Simulation summary

1. FeVO4 (space group I-4): r2SCAN+U effective mass of electrons 2.80 m_e
2. CaVO2 (space group R-3m): r2SCAN+U effective mass of electrons 2.20 m_e